We ran hybrid DFT (HSE06) on ZrPt$_7$Ge$_2$ [I4/mmm] and found that its density of states within about 0.2 eV of the Fermi level is 0.193 states/eV per atom. When the CsCo$_2$P$_2$ (1 0 1) surface [I4/mmm] (14.1 Å slab) is calculated with DFT-PBEsol, the density of states within about 0.2 eV of the Fermi level is 0.426 states/eV per atom, the spin polarisation near the Fermi level is -6.18 % and the largest spin moment on one atom is 0.521 μB. We ran PET-MAD-S 1.6 (machine-learned potential) on YScSb$_2$ [Pmmn] and found that its shear modulus (Hill average) is 35.62 GPa, its Young's modulus (Hill average) is 89.57 GPa, its Poisson's ratio (Hill average) is 0.257, its longitudinal speed of sound in a polycrystal is 4.389 km/s, its transverse speed of sound in a polycrystal is 2.509 km/s and its elastic Debye temperature is 274.3 K. When YLu$_2$AlLa$_{12}$O$_4$ [Pmm2] is calculated with hybrid DFT (HSE06) (remark: doubtful: it includes the strain energy of another functional's geometry), the energy of mixing from YLuLa6O2 and LuAlLa6O2 in the Pmma structure is 10.77 meV/atom. We ran PET-MAD-S 1.6 (machine-learned potential) on InHfZr$_4$N$_4$ [Cm] and found that its formation energy is -1.06 eV per atom. When a (10-10) film of AlSiO$_3$ (thickness ≈ 8 Å, indices referred to the ordered cell) is calculated with optB88-vdW, the electron affinity is 2.44 eV. When the (11-20) surface of ZnReF6 [R-3] (12.9 Å film) is calculated with HISS (remark: doubtful: it includes the strain energy of another functional's geometry), the surface energy is 0.76 J/m². We ran HISS on a sheet of BSe [R3m] (1L) and found that its computed smallest direct gap is 4.791 eV and its hole mass (harmonic mean over directions) is 0.207 m_e. When a (100) film of Sr$_2$Pd$_2$Bi$_3$ (thickness: approx. 11 Å, indexing: ordered cell, substitution: Sb for outermost Bi) is calculated with hybrid DFT (HSE06), the density of states within about 0.2 eV of the Fermi level is 0.218 states/eV per atom. When substitutional Ge on the Al site (Ge$_{\mathrm{Al}}$) in ThNiAl [P31m] (site fraction 1/9) is calculated with DFT-PBEsol, the density of states within about 0.4 eV of the Fermi level is 0.620 states/eV per atom. When a neutral B interstitial (B$_{\mathrm{i}}$) in Fe$_3$GaGe$_2$ [P6/mmm] (36 atoms per supercell) is calculated with DFT-PBEsol (remark: doubtful), the net spin moment of the cell is 25.81 μB. We ran DFT (LDA) on the (100) surface of CsTlCu2Cl4 [I222] (14.7 Å film) and found that its computed band gap is 2.54 eV. We ran DFT-PBEsol on a neutral At antisite on the K site (At$_{\mathrm{K}}$) (site 2 of 2) in K$_4$NaAt$_5$ [R$\bar{3}$m] (30 atoms per supercell) and found that its net spin moment of the cell is 2 μB and its largest spin moment on one atom is 0.865 μB. When Bi substituting for Hf in BaHfS3 [Cmmm] (1 in 6) is calculated with DFT (LDA) (remark: doubtful: the moment doesn't fit the electron count, so bands are partly filled on this k-mesh), the net spin moment of the cell is 0.710 μB and the largest spin moment on one atom is 0.072 μB. We ran DFT (r2SCAN) on Ta$_3$Ir$_5$ [Cmmm] and found that its lattice constant a is 7.728 Å, its lattice constant b is 8.063 Å and its lattice constant c is 3.965 Å. When VSn2PtS7Te [Cm] is calculated with DFT-PBEsol, the net magnetic moment is 0.11 μB per atom.